Crystal	Symmetry	Theory	Remark	Polycrystalline transverse sound velocity [km s⁻¹]	θD from elastic constants [K]
Ca6HfSe5S3	Fmm2	r²SCAN	-	2.946	327.0
Zr3TiNb2Sn2Pb	Amm2	PET-OMat-S (machine-learned potential)	-	2.299	275.8
ordered Fe4NiIn0.5Ga1.5	Pm	PET-OMat-S (machine-learned potential)	-	2.633	377.2
ordered Cs0.5Na0.5Mg0.25Cd0.75Sb	Cm	SevenNet-0 (machine-learned potential)	-	1.332	135.1
Ru6TaMo5Ni4	Fmm2	MACE-MPA-0 (machine-learned potential)	-	2.900	402.9
ordered PbS0.25Te0.625Se0.125	P2/m	PET-OMAD-S (machine-learned potential)	-	1.585	168.2
Zr2RhCo	Cmcm	PBEsol	-	2.462	322.4
ZrTi2Pt9	P-3m1	MACE-MPA-0 (machine-learned potential)	-	2.468	327.9
RhAg2Au6	Immm	PET-OMat-S (machine-learned potential)	-	1.267	164.9
ordered RbLiZnTe1.5S0.5	C2	MACE-MPA-0 (machine-learned potential)	-	1.546	166.2
CaMg3C6	Pm	PET-MAD-S 1.6 (machine-learned potential)	-	4.072	567.7
W5MoAlNi	Pmm2	r²SCAN	-	3.086	415.5
ordered Ta0.5Nb1.5Se1.5S1.5	Pm	PET-OMat-S (machine-learned potential)	-	2.400	295.4
ZrTi7Au2Ag2	I4mm	PET-OMat-S (machine-learned potential)	-	2.365	302.0
TiMoCo6Al4	I4/mmm	PET-OMat-S (machine-learned potential)	-	3.673	531.1
ordered BaGaSn0.5Ge0.5Sb3	Pm	PET-OMat-S (machine-learned potential)	-	1.486	154.4
ordered MgHf0.5Zr1.5In	Fmmm	PBEsol	-	2.437	293.5
Ba2Pt2Au2BiAsSb2	Pm	PET-OMat-S (machine-learned potential)	-	1.606	181.6
Be4Sn4P6BiSb	P1	PBEsol	doubtful: it relaxed to a cell whose proportions differ from the given one's by over 8%	2.956	350.8
Y2ScNiZn2	P2/m	PBEsol	-	2.580	318.5
Hg4Po3Te	Pm-3m	PET-MAD-S 1.6 (machine-learned potential)	-	1.249	134.5
Zr2FePtSbAs	Cc	MACE-MPA-0 (machine-learned potential)	-	2.452	306.4
MgPb7Se4S4	Cm	PET-OMAD-S (machine-learned potential)	-	1.761	197.1
TaV2Pt	Ama2	MACE-MPA-0 (machine-learned potential)	-	2.719	364.6
Mn2Cr3WB8	C2	PET-OMat-S (machine-learned potential)	-	4.566	743.6
Fe2Ir3Zn	P4/mmm	PBEsol	-	2.845	403.6
Ru2Co11NiZn2	I4/mmm	MACE-MPA-0 (machine-learned potential)	-	3.065	448.4
ScCr3W2	Cm	PET-OMat-S (machine-learned potential)	-	2.429	333.4
Al5NAs4	Cm	PBEsol	-	3.399	417.9
YLuNi2In4	Amm2	MACE-MPA-0 (machine-learned potential)	-	1.944	236.5
ScGa11Ge6O30	P1	MACE-MPA-0 (machine-learned potential)	-	3.328	490.8
RuBiPb	Fdd2	PBEsol	-	1.714	198.6